First-principles data

trigonal strontium niobium oxide (Sr₅Nb₄O₁₅) (P3̄c1, no. 165), (011̄1) surface plane, SrO₂ (out of SrO₃) termination above SrO, O (out of SrO₃) and O, from the bulk band edges by HSE06 hybrid DFT -> electron affinity 1.67 eV
2H-copper indium oxide, indium-site magnesium, under the most favorable growth conditions for the defect by r²SCAN with HSE06 band edges (remark: further charges may be stable) -> formation energy with Fermi level at valence band top (charge -1) 1.21 eV
tetragonal Y₃ScAl₄ intermetallic (P4/mmm, no. 123), (100) surface plane, 4 Al termination above Y₃Sc by r2SCAN meta-GGA -> work function 4.03 eV
monoclinic C₈H₁₂Br₂O₄ (P2₁/c, no. 14), missing bromine atom by r²SCAN+rVV10 with HSE06 band edges -> transition level above valence band (+1/0) 1.81 eV, transition level below conduction band (+1/0) 3.88 eV, transition level above valence band (0/-1) 4.39 eV, transition level below conduction band (0/-1) 1.29 eV
wurtzite GaN (P63mc), Sn on Ga's site next to interstitial H by HSE06 hybrid DFT (remark: shallow levels aren't counted) -> highest stable charge 2 e, lowest stable charge 0 e
tetragonal yttrium silver telluride (YAgTe₂) (P4̄2₁m, no. 113), yttrium-site iron, under the most favorable growth conditions for the defect by r²SCAN+rVV10 with HSE06 band edges (remark: further charges may be stable) -> formation energy with Fermi level in mid gap 0.72 eV
orthorhombic calcium tin arsenide (Ca₅Sn₂As₆) (Pbam, no. 55), calcium-site lithium, 4g site at (0.12, 0.24, 0) by DD-RSH-CAM -> transition level above valence band (0/-1) 0.01 eV, transition level below conduction band (0/-1) 0.82 eV
BaLa2PtO5 (P4/mbm), Y on Ba's site by r²SCAN with HSE06 band edges -> unpaired electrons (charge +1) 0.00, unpaired electrons (charge 0) 1, unpaired electrons (charge -1) 0.00